Calculated properties

We ran r2SCAN meta-GGA on MnTa2Se4 in C2/m and found that its log moment slope with log volume is 0.22 and its hydrostatic bulk modulus is 79.6 GPa.
We ran r2SCAN meta-GGA on CrIr2Al8 in Immm and found that its log moment slope with log volume is 6.12 and its hydrostatic bulk modulus is 145 GPa.
We ran r2SCAN meta-GGA on Mg2CrTi3S8 in R-3m and found that its log moment slope with log volume is 0.32 and its hydrostatic bulk modulus is 82.5 GPa.
When Mg2ZrCo in P4mm is calculated with r2SCAN meta-GGA, the log moment slope with log volume is 0.66 and the hydrostatic bulk modulus is 61.3 GPa.